Simulation summary

[HSE06-D3(BJ)//r²SCAN+rVV10] F/H-terminated AlN(10-10) (one F per surface Al, one H per surface N), etch step *AlF + *NH + HF(g) → *AlF-F + *NH-H (HF splitting its H-F bond over AlF and NH), periodic slab with a lateral area of 0.93 nm² (remark: not checked against measurements): activation barrier relative to the adsorbed reactants = 1.82 eV, barrier height relative to the separated reactants = 1.34 eV, backward barrier = 0.33 eV
[PBEsol ΔSCF on r²SCAN+rVV10 geometries] Ru(0001)-p(2×2)-O (θ = 1/4, hcp sites), surface Ru atom (bonded to 9 Ru, and to Cl of the adsorbate; 1.2 Å below the adsorbate-free surface's top heavy atom) beside reacted Cl2 (split into 2 × Cl (on Ru)), adsorbate coverage of 0.99 per nm² (remark: other products may be lower): binding energy of the Ru 3d5/2 photoemission line (zero at the Fermi level, calibrated using one measured line) = 279.61 eV, Ru 3d5/2 binding energy shift relative to the substrate peak = -0.39 eV
[ωB97X-D3(BJ)] gaseous Si(SiH3)Cl2, name: dichloro(silyl)silicon: r(Si-Si) = 2.334 Å, Si–Cl distance (center to ligand) = 2.056 Å, Cl-Si-Cl angle (at the central atom) = 108 degrees, Cl-Si-Si angle (at the central atom) = 109 degrees
[r2SCAN] amorphous InGaZnO4 (cooled at 270 K/ps), Zn atom (bonded to 5 O; 3.88 Å from the defect) at an O vacancy (charge 0; the missing O was bonded to 1 In, 1 Ga and 2 Zn; nearest metals Ga at 1.5 Å, Zn at 1.8 Å, In at 2.3 Å, Zn at 2.6 Å and Ga at 3.4 Å) (remark: not checked against measurements; a learned potential made the glass; the structure isn't a minimum in HSE06; includes a lasting rearrangement of the glass; with the core hole its sign may differ): initial-state Zn 1s binding energy relative to the average for zinc in the defect-free film = -0.25 eV, ΔEB(Zn 1s, initial state) with respect to the same site in the defect-free cell = 0.08 eV
[LC-ωPBE-D3(BJ)/SMD//B3LYP-D4] the aqueous cleavage of the Si-O bond of Si(OH)2-O in the ring Si(OH)2O(Si(OH)2O)3 (a cluster model of SiO2) by HF, 3 further explicit waters, etchant at 1 mol/L, an alternative to the lowest path found, associative path (remark: this method missed its lab check): ΔG‡ at 25 °C (maximum rise in G from the reactants or any prior minimum) = 62.3 kJ/mol
[rev-vdW-DF2 on r²SCAN+rVV10 geometries] amorphous porous organosilicate (SiCOH) with a 2:3 molar ratio of methyl groups to silicon (Si27C18O45H54 structural model), reaction Si-O + HBr → Si-Br + H-O of one molecule with one Si-O bond, scission of a representative 1.61 Å bond, with 4 O around the attacked silicon and 2 Si subtending 143° at the leaving oxygen (remark: barely checked against measurements; the glass is a bond-switching model; probably about 0.2 eV too low, to judge by coupled cluster on molecules; the highest of 2 saddles): energy of the transition state with respect to the separated reactants (free molecule and glass) = 1.22 eV, E_act with respect to the molecule's most favorable state next to the bond = 1.59 eV
[r2SCAN] NbAs (niobium arsenide) (space group I41md), freestanding (001) thin film (t = 1.18 nm), asymmetric slab of 8 atomic layers, ordered Cl adlayer (8.3 atoms/nm²) on the Nb-terminated top surface, 300 K, transport along the higher-conductivity in-plane <100> direction (remark: not checked against measurements): width-normalized ballistic conductance at ΔEF = -0.2 eV = 8.68 G₀/nm, width-normalized ballistic conductance at ΔEF = -0.1 eV = 8.31 G₀/nm, width-normalized ballistic conductance at ΔEF = +0.1 eV = 5.99 G₀/nm, width-normalized ballistic conductance at ΔEF = +0.2 eV = 3.74 G₀/nm
[r²SCAN+rVV10] amorphous Ta2O5 surface bearing 4.7 OH groups per nm², reaction O-H* + MoO2Br2 → O-MoO2Br* + HBr, lateral cell area: 1.27 nm² (remark: this method missed its lab check on barriers; a lower path may exist; one patch of a glass that a learned potential made; the slab has a lower form): TS energy relative to separated reactants = -1.00 eV
[transition-state theory on HSE06-D3(BJ)//r²SCAN+rVV10] clean Si0.75Ge0.25(001)-(2×1), reaction SiH3CH3(g) → SiH2CH3* + H* (dissociative adsorption) at the two atoms of one dimer (bare Si and bare Si), 2.41 nm² slab cell (remark: r2SCAN+rVV10 missed its lab check on barriers; one random arrangement of the alloy): log10 of the rate constant in s⁻¹ from the adsorbed state at 800 °C = 10.3, log10 of the rate constant in s⁻¹ from the adsorbed state at 1000 °C = 10.6
[HSE06 + one-dimensional multiphonon theory] c-silicon, Hf_i, spin-polarized, total moment 2 μB at charge state +2 and 3 μB at charge state +1 (remark: the spin is unsure; from an extrapolated curve; other routes probably dominate; such values missed their lab check badly, and real capture can be far faster): direct multiphonon hole capture cross-section at room temperature, charge state +1 = 9.2e-20 cm², direct multiphonon hole capture cross-section at 150 K, charge state +1 = 7.2e-21 cm², direct multiphonon hole capture cross-section at 450 K, charge state +1 = 4.3e-19 cm², Cp (300 K, direct multiphonon capture, defect charge q = +1 before capture) = 1.4e-12 cm³/s, apparent activation energy Eσ for hole capture at charge +1, from the cross-section near 300 K = 0.10 eV
[r²SCAN+rVV10] atomic F adsorbed on 4H-SiC(0001), with one H on each top Si atom, coverage 1.02 per nm² (remark: at best metastable, as a reacted form is lower in r2SCAN+rVV10; a bond of the surface opens): substrate deformation energy E_def,sub = 3.26 eV, interaction term of the adsorption energy, with adsorbate and surface in their deformed geometries = -5.38 eV, ΔEc,nl on adsorption (nonlocal dispersion term) = -0.07 eV, zero-point vibrational energy difference upon adsorption = 0.07 eV, highest harmonic wavenumber of the adsorbate = 782 cm^-1
[PBEsol + harmonic transition-state theory on rescaled r²SCAN geometries and vibrations] Cu (copper) (space group Fm-3m), Cl_i migration (remark: not checked against measurements; the small cell strains the interstitial, raising its energy; the small cell strains the saddle, raising its energy; most of the impurity would be trapped at vacancies, so a measured diffusivity would be lower): log10 of the diffusion coefficient in m²/s at 100 °C = -10.6, log10 of the diffusion coefficient in m²/s at 400 °C = -8.8, log10 of the diffusion coefficient in m²/s at 800 °C = -7.9, effective activation energy of diffusivity, −kB d(ln D)/d(1/T), at 400 °C = 0.30 eV, log10 D0 (D0 in m²/s, T = 400 °C) = -6.5
[r2SCAN] amorphous 5:1:6 indium-gallium-zinc oxide, O atom (bonded to 1 In and 2 Ga at 1.85 to 2.17 Å), defect-free, melt-quenched sample 2 (remark: such values missed their lab check; a learned potential made the glass): ¹⁷O NMR quadrupolar coupling parameter C_Q = 3.55 MHz, η (EFG) = 0.54
[HSE06 ΔSCF on r²SCAN+rVV10 geometries] amorphous SiO2 with 4.1 OH per nm², C atom (in a molecule with no bond to the surface; bonded to 3 H and C) of intact adsorbed BuSH, coverage 0.69 per nm² (remark: its lab check passed, but had no case like this; one small patch, and a learned potential made the glass; the surface is metastable, as it has a lower form): C 1s core-level binding energy (CLBE, from the surface's pre-adsorption vacuum level, aligned to one measured peak) = 289.52 eV
[ωB97X-D3(BJ)] gaseous IrOBr2⁻, triplet, anion of: dibromooxoiridium: Ir–O distance = 1.714 Å, Ir–Br distance (center to ligand) = 2.435 Å, θ_Br-Ir-Br = 150 deg, bromine–iridium–oxygen angle = 105 deg
[TASK] interstitial H near the interface of nitrided SiO2 on the polar faces of 4H-SiC, 4.9 Å into the 4H-SiC from interface 1, the Si face, (0001), of 4H-SiC against nitrided SiO2, bonded to 1 C + 1 Si at charge +1, bonded to 4 Si at charge -1 (remark: one site in one model; its depth differs with its charge; the same calculation in HSE06 missed its lab check): U_eff (q = 0) = -1.47 eV